First-principles data

Task: estimate the LAK with a full core hole on r²SCAN geometries result for an O atom (neighbours Ga at 1.91 Å (which has 4 O), In at 2.16 Å (6 O), In at 2.19 Å (6 O), In at 2.30 Å (6 O)) in amorphous oxide with a metal composition of In:Ga:Zn = 2:1:3 (quenched sample no. 6, free of defects, convolved with a 1 eV broadening function, energies calibrated on the observed peak of ZnO) (remark: such values missed their lab check; a learned potential made the glass).
Answer: O K-edge absorption threshold (taken at a cross-section of 0.25 Mb) 531.91 eV, intensity-weighted mean energy of the O K-edge absorption (528–548 eV) 538.58 eV, energy of the 1st of 2 peaks in the oxygen K-edge X-ray absorption spectrum 533.6 eV and O K-edge XAS peak position (peak 2 of 2) 538.1 eV

Task: estimate the RPBE result for cubic TaC (space group Fm-3m) (stretched along [111], otherwise unconstrained) (remark: the same calculation in r2SCAN missed its lab check; in r2SCAN an instability sets in before the peak).
Answer: theoretical tensile strength, taken at the first true-stress peak 79.5 GPa

Task: estimate the r²SCAN-D4/SMD//B3LYP-D4 result for the cleavage of the Si–N bond of the silicon nitride cluster model SiF3-NHSiH3 by HF in aqueous solution (no further explicit solvent waters, etchant at 1 M, associative pathway) (remark: this method missed its lab check; the change with temperature is unreliable; ωB97M-V's Si-N barriers are far below those from measured etch rates).
Answer: base-10 logarithm of the per-bond Eyring rate in s⁻¹ at 80 °C and an etchant concentration of 1 mol L⁻¹ 1.4

Task: estimate the PBEsol on r²SCAN geometries result for C-site Ir in hexagonal Ti2AlC (space group P63/mmc) (remark: not checked against measurements).
Answer: dissolution energy of Ir with bulk Ir and diamond as reference states 5.09 eV